Simulation summary

DFT (LDA) predicts that the (010) facet of monoclinic K$_2$HgTe$_2$ (space group C2/m) (slab thickness = 7.0 Å) (remark: doubtful: it includes the strain energy of another functional's geometry) has an E$_{surf}$ of 0.16 J/m2.

HSE12s gives neutral v$_\text{N}$ (site 3 of 3) in monoclinic Hf$_5$TiN$_5$ (space group C2/m) (33-atom supercell) a DOS near E$_F$ (about ±0.4 eV) of 0.351 states/eV per atom.

HISS predicts that the (11-20) surface of Cs3K2AuAs2 (space group R-3m) (6.0 Å film) (remark: doubtful: it includes the strain energy of another functional's geometry) has an E$_{surf}$ of 0.20 J/m2.

HISS gives the (100) facet of tetragonal EuPdGe$_3$ (space group I4mm) (slab thickness = 4.4 Å) a calculated VBM–CBM gap of 0.00 eV.